Simulation summary

[r2SCAN meta-GGA] Zr2Nb2Pd [I4/mmm]: mean atoms-in-molecules (AIM) charge on Zr = 1.10 e, mean atoms-in-molecules (AIM) charge on Nb = -0.33 e, mean atoms-in-molecules (AIM) charge on Pd = -1.52 e
[r2SCAN meta-GGA] K4 O4 Zr1 [P1̄, triclinic]: effective mass of electrons = 0.56 m₀
[r2SCAN meta-GGA] monoclinic lutetium oxide: 11 component of the elastic stiffness tensor in Voigt notation = 229 GPa, 12 component of the elastic stiffness tensor in Voigt notation = 137 GPa, 13 component of the elastic stiffness tensor in Voigt notation = 107 GPa, 22 component of the elastic stiffness tensor in Voigt notation = 304 GPa, 23 component of the elastic stiffness tensor in Voigt notation = 99.4 GPa, 33 component of the elastic stiffness tensor in Voigt notation = 338 GPa
[r2SCAN shifted to the HSE06 gap] tripotassium hydrogen diselenate [C2/c, monoclinic]: principal refractive index at 589 nm (axis close to the bc-plane normal) = 1.59, n (λ = 589 nm, E at 4° to c) = 1.63, refractive index for 589 nm light polarised parallel to the b-axis = 1.65
[r2SCAN+rVV10] germanium monosulfide [Amm2, orthorhombic]: Ge 4s orbital occupancy per atom = 1.8, occupied Ge 4s band center relative to the Fermi level = -7.42 eV, Ge 4p orbital occupancy per atom = 2.0, S 3p orbital occupancy per atom = 4.4, occupied S 3p band center relative to the Fermi level = -3.95 eV
[r2SCAN+U] Ba1 Cr2 O12 Se4 [P1̄, triclinic]: mean Bader basin volume V_Bader of Ba = 24.6 Å3, mean Bader basin volume V_Bader of Cr = 7.8 Å3, mean Bader basin volume V_Bader of Se = 15.5 Å3, mean Bader basin volume V_Bader of O = 14.3 Å3
[r2SCAN meta-GGA] Ga1 O7 Sb1 Sm2 [Imma, orthorhombic]: nearest-neighbour bond length d(Sb–O) = 1.97 angstrom, nearest-neighbour bond length d(Ga–O) = 1.99 angstrom, nearest-neighbour bond length d(Sm–O) = 2.22 angstrom
[r2SCAN meta-GGA] Al3 Cu1 La3 Pd2 [P6̄2m, hexagonal]: rigidity modulus = 34.5 GPa, Young's modulus (Y) = 90.2 GPa, negative ratio of transverse to axial strain = 0.31, density = 6.54 g cm⁻³, bulk modulus (K) = 76.4 GPa, elastic anisotropy (universal index) = 0.60
[r2SCAN meta-GGA] Ca4Rh7Bi6 [Im-3m]: real part of the dielectric constant at a wavelength of 633 nm = -5.4, absorptive part ε2 of the complex permittivity for 633 nm light = 19
[r2SCAN+U] F8 Na1 Np2 [C2/m, monoclinic]: Np spin moment magnitude (with SOC) = 2.89 μB, total spin magnetic moment with spin-orbit coupling = 6.75 μB per formula unit
[r2SCAN meta-GGA] Ba3BiRh2O9 [P-3m1]: Curie temperature TC = 266 K, mean-field estimate of the ordering temperature = 613 K, TCW = 613 K, width of the magnon spectrum = 515 meV
[r2SCAN meta-GGA] F2 Fr1 H1 O6 S2 [C2/c, monoclinic]: mh* (∥ c) = 6.3 m₀, effective hole mass mh along the reciprocal axis a* = 15 m₀
[HSE06 hybrid DFT] Mg1 O5 Rh1 Sr2 [Cmc2₁, orthorhombic]: largest absolute integrated magnetization in any Rh atomic sphere = 0.57 μB, largest absolute integrated magnetization in any O atomic sphere = 0.10 μB
[r2SCAN+rVV10] LaY4Te6 [Cmcm]: volume per atom = 31.1 Å3/atom
[r2SCAN+U] ZnMnGe2O6 [C2/c]: antiferromagnetic transition temperature = 5.7 K, mean-field estimate of the ordering temperature = 8.3 K, TCW = -4.2 K, width of the magnon spectrum = 1.1 meV, largest spin-wave velocity = 0.47 km/s, min. magnon speed = 0.21 km/s
[r2SCAN+rVV10] La1 Np2 Te6 Tl3 [C2/m, monoclinic]: mean Bader basin volume V_Bader of Tl = 32.6 Å3, mean Bader basin volume V_Bader of La = 23.7 Å3, mean Bader basin volume V_Bader of Np = 24.2 Å3, mean Bader basin volume V_Bader of Te = 44.2 Å3
[r2SCAN+rVV10 shifted to the HSE06 gap] Cs2 Se3 U1 [C2/m, monoclinic]: refractive index extrapolated to infinite wavelength = 2.16, electronic contribution to the dielectric constant = 4.66, index of refraction at 589 nm = 2.29, long-wavelength Δn = 0.080, birefringence Δn at 589 nm = 0.138, optical absorption edge at 1 μm⁻¹ (direct transitions only) = 2.45 eV
[r2SCAN meta-GGA] CaYRh2 [P4/mmm]: compression modulus = 89 GPa
[r2SCAN+rVV10] La4 Pt1 Rh1 Te2 [P2/m, monoclinic]: ρλ along the worst axis = 25.9 ×10⁻¹⁶ Ω m²
[r2SCAN+rVV10] Ba1 Ca2 Mn1 Se4 [Cmcm, orthorhombic]: effective electron mass in the a direction = 0.48 m₀, b-axis electron effective mass = 0.79 m₀, effective mass of electrons along the crystallographic c axis = 1.1 m₀
[r2SCAN meta-GGA] Mn2Ru [Cmcm]: electric field gradient (EFG) Vzz at ruthenium nuclei = 1.14 ×10²¹ V/m², Ru quadrupolar asymmetry parameter ηQ = 0.28, Ru NQCC (absolute value) = 12.7 MHz, highest NQR transition frequency for Ru = 3.76 MHz
[r2SCAN+rVV10] Ge1 Ni1 S3 [C2/m, monoclinic]: hydrostatic pressure coefficient of the energy gap = -58.9 meV/GPa, theoretical band gap volume deformation potential = 1.30 eV, theoretical aV (lowest direct gap) = 0.40 eV, bulk modulus (K) = 22.0 GPa
[r2SCAN meta-GGA] K3 O6 Sr2 Ta1 [C2/m, monoclinic]: volume per atom = 16.4 Å3/atom
[HSE06 hybrid DFT] Ir1 Sb1 Te1 [P2₁/c, monoclinic]: theoretical VBM–CBM gap = 0.46 eV
[r2SCAN meta-GGA] Ag1 La2 Rh4 Sb3 [P4̄m2, tetragonal]: 11 component of the elastic stiffness tensor in Voigt notation = 170 GPa, 12 component of the elastic stiffness tensor in Voigt notation = 79.4 GPa, 13 component of the elastic stiffness tensor in Voigt notation = 117 GPa, 33 component of the elastic stiffness tensor in Voigt notation = 165 GPa, 44 component of the elastic stiffness tensor in Voigt notation = 42.0 GPa, 66 component of the elastic stiffness tensor in Voigt notation = 27.4 GPa
[r2SCAN shifted to the HSE06 gap+SOC] Bi1 Rb1 S3 Sn1 [P2₁/m, monoclinic]: refractive index extrapolated to infinite wavelength = 2.78, electronic contribution to the dielectric constant = 7.75, index of refraction at 589 nm = 3.21, long-wavelength Δn = 0.174, birefringence Δn at 589 nm = 0.215, optical absorption edge at 1 μm⁻¹ (direct transitions only) = 1.73 eV
[r2SCAN meta-GGA] Ir2 Sr1 [P6₃/mmc, hexagonal]: D(EF) with spin-orbit interaction = 0.86 per eV per atom
[r2SCAN meta-GGA] K1 Ni2 P2 [C2/m, monoclinic]: mean Bader basin volume V_Bader of K = 21.3 Å3, mean Bader basin volume V_Bader of Ni = 13.2 Å3, mean Bader basin volume V_Bader of P = 23.3 Å3
[r2SCAN meta-GGA] Pd3 Si4 Zr2 [Cmce, orthorhombic]: real part of the dielectric constant at a wavelength of 633 nm = 4.4, absorptive part ε2 of the complex permittivity for 633 nm light = 19
[r2SCAN meta-GGA] Mn1 Ni14 Sb1 [P4/mmm, tetragonal]: Mn 3d PDOS at EF (states/eV/Mn atom) = 0.30, Ni 3d PDOS at EF (states/eV/Ni atom) = 1.21, Sb 5s PDOS at EF (states/eV/Sb atom) = 0.064, Sb 5p PDOS at EF (states/eV/Sb atom) = 0.22
[r2SCAN meta-GGA] Bi2O3 [R-3c]: me* (DOS) = 4.5 m₀, effective density of states at the conduction band edge at 300 K = 2.4e+20 cm⁻³, gap to the next-higher conduction band = 0.06 eV, hole effective mass mp* = 1.2 m₀, mdh* = 1.5 m₀, Nv at 300 K = 4.6e+19 cm⁻³
[r2SCAN meta-GGA] Ba2Zn4In3Ge [P-4m2]: nearest-neighbour bond length d(Zn–Ge) = 2.75 angstrom, nearest-neighbour bond length d(Zn–In) = 2.75 angstrom, nearest-neighbour bond length d(Ba–Zn) = 3.56 angstrom